Ga₂MgO₆Sn (R3) / DFT-LDA / calculated energy gap: 2.50 eV
Co3PtNi2 (I41/amd), +2.4% biaxial strain in the (001) plane / GGA-PBEsol / calculated energy gap: 0.00 eV